Simulation summary

CoPdNi$_2$ in R3m / EAM (force field) / frequency of the lowest Γ-point optical mode (negative values denote imaginary frequencies): 70.07 cm-1
GaAl$_2$N$_3$ in Imm2, under an applied pressure of 3 GPa / DFT (PBEsol) / frequency of the lowest Γ-point optical mode (negative values denote imaginary frequencies): 211.1 cm-1 / isotropic average of the lattice thermal conductivity tensor at 300 K: 114.3 W m⁻¹ K⁻¹ / mean phonon thermal conductivity κ$_{ph}$ at 300 K, excluding phonon-isotope scattering: 120.1 W m⁻¹ K⁻¹
LuZr$_3$Al$_8$ in P3m1 / PET-OMat-S (machine-learned potential) / frequency of the lowest Γ-point optical mode (negative values denote imaginary frequencies): 104.7 cm-1
germanium diselenide in P3$_1$21 / WC / frequency of the lowest Γ-point optical mode (negative values denote imaginary frequencies): 22.67 cm-1